DFT results

Crystal & Space group & System & Theory & Remark & ΔE_sub [eV] \\
\hline
MgMoN2 & P63/mmc & V substituting for Mg, 1 in 8 & PET-OMat-S (machine-learned potential) & - & 1.40 \\
Y5Si3 & P63/mcm & Ir substituting for Si, 1 in 12 & OFR2 & doubtful: it includes the strain energy of another functional's geometry & 0.43 \\
BeGeNa2Se4 & #82 & Bi dopant on a Ge site, 1-in-4 replacement & PBEsol+D3(BJ) & doubtful: it includes the strain energy of another functional's geometry & 1.50 \\
zirconium cobalt silicide Zr3CoSi3 & #12 & Mo dopant on a Zr site (7-fold site), 1-in-18 replacement & BLYP & doubtful: it includes the strain energy of another functional's geometry & 1.74 \\
delta-Al3Pd2 & - & Ag dopant on a Pd site, 1-in-18 replacement & rVV10 & doubtful: it includes the strain energy of another functional's geometry & 1.74 \\
stannite Cu2CdSnSe4 & I-42m & Be substituting for Cu, 1 in 10 & hybrid DFT (HSE06) & - & 0.26 \\
LaCoC2 & Amm2 & Ni substituting for Co, 1 in 8 & hybrid DFT (HSE06) & - & -0.80 \\
zinc germanium arsenide & #115 & Al dopant on a Ge site, 1-in-8 replacement & DFT (PBEsol) & - & -0.49 \\
UCoGa5 & P4/mmm & Ni substituting for Co, 1 in 4 & DFT (r2SCAN) & - & -0.17 \\
orthorhombic strontium hafnate & #62 & K dopant on a Sr site, 1-in-8 replacement & rev-vdW-DF2 & doubtful: it includes the strain energy of another functional's geometry & 4.57 \\
Au & Im-3m & Fe substituting for Au, 1 in 32 & DFT (r2SCAN) & doubtful: the run may have ended in a false, metastable or unconverged electronic or spin state & 0.50 \\
intermetallic Pt2Ni2Cu2Al9 & #164 & Sn dopant on an Al site (next to 6 Ni), 1-in-27 replacement & optB88-vdW & doubtful: it includes the strain energy of another functional's geometry & 1.62 \\
infinite-layer CaCuO2 & - & Zn dopant on a Cu site, 1-in-8 replacement & hybrid DFT (HSE06) & - & -1.22 \\
pyrite-type palladium pernitride & - & Rh dopant on a Pd site, 1-in-8 replacement & DFT (r2SCAN) & doubtful & -0.40 \\
intermetallic NbIr & #123 & Ga dopant on a Nb site, 1-in-16 replacement & rev-vdW-DF2 & doubtful: it includes the strain energy of another functional's geometry & 0.40 \\
barium calcium iridium nitride BaCaIr2N2 & #115 & Sr dopant on a Ca site, 1-in-4 replacement & DFT (r2SCAN) & - & 0.31 \\
AgNCO & P21/m & Cd substituting for Ag, 1 in 8 & rVV10 & doubtful: it relaxed to a cell whose proportions differ from the given one's by over 8% & 0.20 \\
MgSeTe2Zn2 & #156 & As dopant on a Te site (next to 3 Mg and 1 Zn), 1-in-18 replacement & AM05 & doubtful: it includes the strain energy of another functional's geometry & 1.46 \\
Hf5NbIn2 & C2/m & Sn substituting for In, 1 in 8 & BEEF-vdW & doubtful: it includes the strain energy of another functional's geometry & -0.20 \\
lanthanum zinc aluminum sulfide La3ZnAlS7 & #173 & Lu dopant on a La site, 1-in-12 replacement & r2SCAN+D3(BJ)-ATM & doubtful: it includes the strain energy of another functional's geometry & 1.09 \\
Rb2Ag4S3 & C2/m & Se substituting for S (site 2 of 3), 1 in 12 & hybrid DFT (HSE06) & - & -0.13 \\
MgO6Sr2Te & #12 & Bi dopant on a Sr site, 1-in-6 replacement & r2SCAN+D3(BJ)+SOC & doubtful: it includes the strain energy of another functional's geometry & 7.44 \\
hexagonal LiO & P63/mmc & Re substituting for Li (site 1 of 2), 1 in 16 & PET-OMat-S (machine-learned potential) & - & -3.87 \\
Nb4Mo5 & I4/mmm & Hf substituting for Nb, 1 in 12 & DFT (r2SCAN) & - & 0.32 \\
GeSc3Te2 & #15 & Sb dopant on a Ge site, 1-in-6 replacement & MACE-MPA-0 (machine-learned potential) & - & -0.10 \\
arsenic trioxide & - & Ge dopant on an As site (site 2 of 2) in a sheet, 1-in-8 replacement & DFT (PBEsol) & - & 0.57 \\
stannite copper cadmium tin sulfide & - & Pt dopant on a Cd site, 1-in-4 replacement & PET-OMat-S (machine-learned potential) & - & 1.79 \\
scandium copper hafnium sulfide ScCuHfS4 & #74 & Cl dopant on a S site (next to 1 Cu, 1 Hf and 2 Sc), 1-in-16 replacement & DFT (r2SCAN) & - & -0.08 \\
intermetallic CaRhAl5 & #123 & La dopant on a Ca site, 1-in-4 replacement & DFT (PBEsol) & doubtful & -0.66 \\
rock-salt KBr & Fm-3m & Na substituting for K, 1 in 16 & PET-OMAD-S (machine-learned potential) & - & 0.49 \\
OSe3Te & #1 & I dopant on a Se site (site 4 of 6), 1-in-18 replacement & DFT (PBEsol) & doubtful: it relaxed to a cell whose proportions differ from the given one's by over 8% & 0.32 \\
strontium niobium oxide Sr3Nb2O7 & #139 & Ta dopant on a Nb site, 1-in-4 replacement & optB86b-vdW & doubtful: it includes the strain energy of another functional's geometry & -0.70 \\